Calculated properties

[r2SCAN+rVV10] initially bare Rh(111), after adsorbing 4.0 O per nm², removal of one surface atom as Rh(g), 0.75 nm² cell (remark: not checked against measurements; an upper bound; r2SCAN+rVV10's magnetism here may be an artefact): energy required for removal at the least strongly held site found, any ligands being taken from the surface = 7.46 eV